DFT results

amorphous HfO2 surface with F at an areal density of 6.7 atoms/nm², N atom (bonded to 2 C and Hf) of intact adsorbed HfCp(NMe2)3, surface coverage 0.84 nm⁻² by PBEsol ΔSCF on r²SCAN+rVV10 geometries (remark: not checked against measurements; one small patch, and a learned potential made the glass; the surface is metastable, as it has a lower form) → core-level N 1s binding-energy shift (relative to N bonded to 2 C and Hf in gaseous HfCp(NMe2)3, a mean over 3 such atoms) 0.75 eV
dimerized Si(100) (2×1) with a monolayer of H, one on each dimer atom, N atom (in a molecule with no bond to the surface; bonded to 2 C and Ta; N-C 1.45 Å, N-Ta 1.98 Å) of intact adsorbed Ta(NMe2)5, surface coverage 0.85 nm⁻² by r²SCAN ΔSCF on r²SCAN+rVV10 geometries (remark: not checked against measurements) → core-level N 1s binding-energy shift (relative to N bonded to 2 C and Ta in gaseous Ta(NMe2)5, 1.45, 1.45 and 1.98 Å from its heavy neighbours) -0.65 eV, initial-state part of the N 1s shift (relative to N bonded to 2 C and Ta in gaseous Ta(NMe2)5, 1.45, 1.45 and 1.98 Å from its heavy neighbours) 0.23 eV, final-state (screening) part of the N 1s shift (relative to N bonded to 2 C and Ta in gaseous Ta(NMe2)5, 1.45, 1.45 and 1.98 Å from its heavy neighbours) -0.88 eV